First-principles data

We ran HSE06 hybrid DFT on HfTeS (space group C2/m) and found that its calculated band gap with SOC is 0.00 eV.
We ran r2SCAN meta-GGA on RuNb6Ta (space group I4/mmm) and found that its calculated band gap with SOC is 0.00 eV.
We ran r2SCAN+rVV10 on Hf2Te3 (space group P21/m) and found that its calculated band gap with SOC is 0.00 eV.
We ran r2SCAN meta-GGA on SnPd8As2 (space group C2/m) and found that its calculated band gap with SOC is 0.00 eV.
We ran HSE06 hybrid DFT on NiLaSb (space group P63mc) and found that its calculated band gap with SOC is 0.00 eV.
We ran r2SCAN meta-GGA on Sn2GaZn (space group P4/mmm) and found that its calculated band gap with SOC is 0.00 eV.
We ran r2SCAN meta-GGA on SnNi4La2As3 (space group P-4m2) and found that its calculated band gap with SOC is 0.00 eV.
When CrMo2W6 (space group Fmmm) is calculated with r2SCAN meta-GGA, the calculated band gap with SOC is 0.00 eV.
When La3Pt8Au (space group R3m) is calculated with r2SCAN meta-GGA, the calculated band gap with SOC is 0.00 eV.
When SnAlPd4Mn2 (space group R-3m) is calculated with r2SCAN meta-GGA, the calculated band gap with SOC is 0.00 eV.
When Rh4Sr2GeSb3 (space group P-4m2) is calculated with r2SCAN meta-GGA, the calculated band gap with SOC is 0.00 eV.
We ran HSE06 hybrid DFT on RhBa8As3Cl4 (space group R-3m) and found that its calculated band gap with SOC is 1.80 eV.
When Pd7MgAs2Te2 (space group I4/mmm) is calculated with r2SCAN meta-GGA, the calculated band gap with SOC is 0.00 eV.
We ran r2SCAN meta-GGA on Sn2La6CN (space group Fm-3m) and found that its calculated band gap with SOC is 0.00 eV.
When NiCu14Sn (space group Amm2) is calculated with r2SCAN meta-GGA, the calculated band gap with SOC is 0.00 eV.
When FeZnPb2O6 (space group R3) is calculated with r2SCAN+U, the calculated band gap with SOC is 0.00 eV.